Computed values

| compound | space group | system | theory | result |
|---|---|---|---|---|
| Cu<sub>4</sub>Sc<sub>3</sub> | I4/mmm, tetragonal | ε<sub>biax</sub> = -0.8% in the (001) plane | HISS | density of electronic states g(E) within roughly 0.2 eV on either side of the Fermi level 0.349 states/eV per atom; spin polarization near the Fermi level 19.58 %; largest local magnetic moment (spin contribution) 0.318 μB |
| Ti2ZrRuN4 | P-6m2 | at 9 GPa | r2SCAN+SOC | density of electronic states g(E) within roughly 0.2 eV on either side of the Fermi level 0.688 states/eV per atom |
| Cu<sub>3</sub>Pt | P4/nmm, tetragonal | ε<sub>biax</sub> = +2.4% in the (001) plane | PBEsol | density of electronic states g(E) within roughly 0.2 eV on either side of the Fermi level 0.504 states/eV per atom; mean in-plane stress σ<sub>∥</sub> (positive = tensile) 1.579 GPa |
| Ag<sub>2</sub>SrSi<sub>2</sub> | I4/mmm, tetragonal | ε<sub>biax</sub> = +2% in the (001) plane | r2SCAN+D3(BJ) | density of electronic states g(E) within roughly 0.2 eV on either side of the Fermi level 0.310 states/eV per atom |